First-principles data

CaZn2Al2 (I4/mmm) / LDA / near-Fermi-level density of states (DOS, window half-width ≈ 0.4 eV) 0.355 states/eV per atom
Mg7Sb (P-6m2), neutral Mg vacancy (site 3 of 3), 48-atom cell / PBEsol (remark: doubtful) / near-Fermi-level density of states (DOS, window half-width ≈ 0.4 eV) 0.437 states/eV per atom
CaAg5F8 (I-4), substitutional C on the F site (2-fold site), 1 in 16 / r2SCAN / near-Fermi-level density of states (DOS, window half-width ≈ 0.4 eV) 0.258 states/eV per atom
HfTaVC2 (R3m), substitutional Si on the C site (next to 3 Ta and 3 V), 1 in 14 / PBEsol / near-Fermi-level density of states (DOS, window half-width ≈ 0.4 eV) 0.494 states/eV per atom